DFT results

According to HSE12, PtSnTe in Pca2_1 has a DOS within ~0.4 eV of E_F of 0.052 states/eV per atom.

At the GGA-PBEsol level, a neutral missing Y atom in Sr3MgY3S8 in R-3m (periodic cell with 30 atoms) shows a DOS within ~0.4 eV of E_F of 0.297 states/eV per atom.

According to HSE, Co substituting for V in VRh3 in Pm-3m (1 in 8) has a DOS within ~0.4 eV of E_F of 0.490 states/eV per atom, a spin polarization around the Fermi energy of -1.77 %, a net spin magnetic moment per cell of 4.327 μB and a largest local spin magnetic moment μ_spin of 2.479 μB.

At the r²SCAN level, TaMnGa2 in P4/mmm shows a DOS within ~0.4 eV of E_F of 0.438 states/eV per atom, a spin polarization around the Fermi energy of -15.65 % and a largest local spin magnetic moment μ_spin of 3.615 μB.

At the r²SCAN level, Hf2WTiC4 in R3m shows a DOS within ~0.4 eV of E_F of 0.232 states/eV per atom.

At the r²SCAN level, Ga incorporated on the Au sublattice in Mg2PdAu4Zn in P4/mmm (1 out of 16) (remark: doubtful) shows a DOS within ~0.4 eV of E_F of 0.274 states/eV per atom.

At the N12 level, Fe incorporated on the Ir sublattice in Zr3IrRhAuZn3 in P3 (1 out of 6) shows a DOS within ~0.4 eV of E_F of 0.643 states/eV per atom.

According to OFR2, SrNiSn3 in I4mm has a DOS within ~0.4 eV of E_F of 0.356 states/eV per atom.

At the r²SCAN level, the (001) facet of TiAs in P2_13 (d_slab = 7.5 Å) shows a DOS within ~0.4 eV of E_F of 0.849 states/eV per atom.

According to HSE, Cu incorporated on the Pd sublattice (next to 8 Pd and 4 W) in WPd7 in I4/mmm (Cu doping level: 7.14%) has a DOS within ~0.4 eV of E_F of 0.584 states/eV per atom.

According to HSE03, Se substituting for Te (next to 3 Ca and 3 La) in CaLa3Te4 in P63/mmc (3.12% Se) has a DOS within ~0.4 eV of E_F of 0.483 states/eV per atom.

According to HSE, a neutral Ir antisite on the Zn site in Sr2IrZn in R3m (periodic cell with 28 atoms) has a DOS within ~0.4 eV of E_F of 0.504 states/eV per atom.

At the r²SCAN level, Lu incorporated on the Nb sublattice in cubic Laves phase NbCo2 (1 out of 8) (remark: doubtful: the cells may be in different spin or electronic states, so their differences needn't come from the stated change) shows a DOS within ~0.4 eV of E_F of 1.028 states/eV per atom and a net spin magnetic moment per cell of 24.59 μB.

According to r²SCAN, a neutral missing Mg atom in MgY2AlN in P4/mmm (periodic cell with 30 atoms) has a DOS within ~0.4 eV of E_F of 0.364 states/eV per atom.

At the HSE level, Mn5Co6Ge in Immm shows a DOS within ~0.4 eV of E_F of 0.309 states/eV per atom, a spin polarization around the Fermi energy of -17.18 % and a largest local spin magnetic moment μ_spin of 3.647 μB.

At the GGA-PBEsol level, a neutral missing Pd atom in WPd2 in Immm (periodic cell with 27 atoms) shows a DOS within ~0.4 eV of E_F of 0.584 states/eV per atom.

According to HSE, a neutral Pd antisite on the Al site in Ta2PdAl3 in P6_3/mmc (periodic cell with 36 atoms) has a DOS within ~0.4 eV of E_F of 0.358 states/eV per atom.

According to HSE, Zn incorporated on the Cu sublattice in infinite-layer CaCuO2 (1 out of 8) has a DOS within ~0.4 eV of E_F of 0.130 states/eV per atom.

According to vdW-DF3-opt2, V3Mn in Pm-3n has a DOS within ~0.4 eV of E_F of 1.127 states/eV per atom.

At the WC level, Mn2PdPtTe8 in C2/m shows a DOS within ~0.4 eV of E_F of 0.528 states/eV per atom, a spin polarization around the Fermi energy of -15.73 % and a largest local spin magnetic moment μ_spin of 2.866 μB.

At the OFR2 level, ZrNb3C2N2 in P4/mmm shows a DOS within ~0.4 eV of E_F of 0.403 states/eV per atom.

At the HISS level, La3IrIn3Sn2 in P31m shows a DOS within ~0.4 eV of E_F of 0.245 states/eV per atom.

According to vdW-DF-cx, LaYMg6 in P4/mmm has a DOS within ~0.4 eV of E_F of 0.497 states/eV per atom.

According to r²SCAN, Ca2Pd3Sn2 in R3m has a DOS within ~0.4 eV of E_F of 0.504 states/eV per atom.